DFT results

orthorhombic CrAl (Cmcm) / HSE06 (remark: doubtful: it relaxed to a cell whose proportions differ from the given one's by over 8%) / calculated VBM–CBM gap 0.00 eV
orthorhombic NbMoAs2 (Imm2) / r2SCAN-L / calculated VBM–CBM gap 0.00 eV
tetragonal Au2AlGaS4 (I-4), on the lattice of Ag2AlGaS4 / r2SCAN / calculated VBM–CBM gap 0.80 eV
RbLiZnF6 (P312), on the lattice of RbLiHgF6 / HISS (remark: doubtful: a missing or small moment may come from starting with too little spin, or none) / calculated VBM–CBM gap 0.00 eV
Mg4InSn (P4/mmm) / HSE06 / calculated VBM–CBM gap 0.00 eV
α-V2O5 (Pmmn) / r2SCANh / calculated VBM–CBM gap 3.08 eV; vs measured: band gap 2.17 eV
Sc2Au2CuAg (I4/mmm) / r2SCAN / calculated VBM–CBM gap 0.00 eV
Ga6Se5S (P3m1), at 3 GPa / TASK / calculated VBM–CBM gap 1.82 eV
BaAuZn2Ga (Imm2), at 2 GPa / r2SCAN / calculated VBM–CBM gap 0.00 eV
orthorhombic MgCrO4 (Cmcm), on the lattice of MgMoO4 / vdW-DF-cx / calculated VBM–CBM gap 2.32 eV
K2AgIrCl6 (P-3m1), -0.5% uniaxial strain along [1-100] / HSE06 / calculated VBM–CBM gap 3.47 eV
tetragonal NbMo2W (P4/mmm) / HSE06 / calculated VBM–CBM gap 0.00 eV
trigonal RbKSeS (P3m1) / PBEsol+D3 / calculated VBM–CBM gap 0.90 eV
rhombohedral Ni4Au (R-3m), at 4 GPa / HSE06 (remark: doubtful: the cell isn't fully relaxed) / calculated VBM–CBM gap 0.00 eV
OsO4 (I-42m), at 8 GPa / LDA / calculated VBM–CBM gap 2.62 eV
rhombohedral Ti2Nb3Fe (R-3m) / WC / calculated VBM–CBM gap 0.00 eV
monoclinic Cd2MnI5Cl (Cm), -1.5% uniaxial strain along [100] / DSH / calculated VBM–CBM gap 3.87 eV
GaAlSb2 (R3m), at 2 GPa / HSE12s / calculated VBM–CBM gap 1.19 eV
monoclinic CsRbThGeS4 (P2/m) / B1WC / calculated VBM–CBM gap 2.53 eV
In2Al3P5 (I-4m2), on the lattice of In2Al3As5 / PBEsol / calculated VBM–CBM gap 1.19 eV
orthorhombic FeRuB2 (Imm2) / HSE06 / calculated VBM–CBM gap 0.00 eV
trigonal SrBePH (P3m1) / r2SCAN0 / calculated VBM–CBM gap 2.97 eV
triclinic Li2ScTlS2Se2 (P1), -1.5% uniaxial strain along [010] / PBEsol / calculated VBM–CBM gap 1.54 eV
hexagonal AgGeSb (P63mc) / HSE06 / calculated VBM–CBM gap 0.00 eV
rhombohedral B4P2AsSb (R3m), at 12 GPa / N12-SX / calculated VBM–CBM gap 0.69 eV
cubic Pd (Fm-3m) / GW (G0W0 from PBEsol) / calculated VBM–CBM gap 0.00 eV; vs measured: band gap 0 eV (a metal, no gap)
trigonal MgTlBiCl6 (P312), +1.2% biaxial strain in the (11-20) plane / HSE06 / calculated VBM–CBM gap 4.60 eV
CdI2-type SiS2, +1% uniaxial strain along [11-20], other dimensions held / vdW-DF3-opt2 / calculated VBM–CBM gap 1.24 eV
orthorhombic Rb2NaAgTiSe4 (C222) / HISS / calculated VBM–CBM gap 2.65 eV
tetragonal DyCuP2 (I-4m2) / HSE06 / calculated VBM–CBM gap 0.00 eV
rhombohedral Al4P3As (R3m), -1.5% biaxial strain in the (0001) plane / RS-DDH / calculated VBM–CBM gap 1.96 eV
MgNi2Ga (P4/mmm) / PBEsol / calculated VBM–CBM gap 0.00 eV